First-principles data

HSE06 gives an oxygen–gallium defect pair (O_C–Ga_Si) in 4H-SiC (remark: shallow levels aren't counted) a highest charge state in which the defect is stable of 1 e and a most negative thermodynamically stable charge state of -1 e.

r2SCAN+rVV10 with HSE06 band edges predicts that the selenium vacancy (V_Se) in TlSbP2Se6 in P21 (Wyckoff site 2a, (x, y, z) = (0.09, 0.7, 0.23), atomic chemical potentials minimizing the defect formation energy) (remark: further charges may be stable) has a defect formation energy with E_F halfway between the VBM and CBM of 0.58 eV.